Computed values

compound & symmetry & system & method & computed E_gap [eV] & measured \\
\hline
Sn4Ge7Si & P3m1 & - & PBEsol & 0.00 & - \\
rhombohedral B2NAs & R3m & on the lattice of B2NP & PBE & 0.00 & - \\
trigonal Ga6NP3Sb2 & P3m1 & on the lattice of Al6NP3Sb2 & PBE & 0.00 & - \\
trigonal Pb2GeSn & P3m1 & - & PBE & 0.00 & - \\
sphalerite-type CdTe & - & -3% biaxial strain in the (001) plane, other dimensions held & PBEsol & 0.79 & unstrained CdTe (F-43m): band gap = 1.5 eV (bulk) \\
cubic Pb2ZrTiO6 & Fm-3m & - & HSE06 & 3.56 & - \\
hexagonal MoVTe4 & P-6m2 & +1.5% biaxial strain in the (0001) plane, other dimensions held & r2SCAN & 0.00 & - \\
orthorhombic Sr2GaAl2Ge & Pmm2 & -0.75% biaxial strain in the (100) plane & PW91 & 0.00 & - \\